Simulation summary

optB88-vdW predicts that CoPtNi2 (space group P4mm) has a magnetization M of 0.82 μB per atom.